DFT results

With Ziman's formula (on r²SCAN's electron-phonon coupling, with PBEsol's spin-orbit correction), we obtain for Ta4Nb4Re (I4/mmm) a d ln ρ_e-ph/dT at T = 300 K (r2SCAN, SOC-corrected where applicable) of 0.358 % per K.